Simulation summary

- Ge8Te7Se [R3m], (01-15) surface: r2SCAN+D4 surface energy 0.33 J/m²
- (001) Y2TlPb3 surface [Amm2, no. 38]: r2SCAN meta-GGA surface energy 0.60 J/m²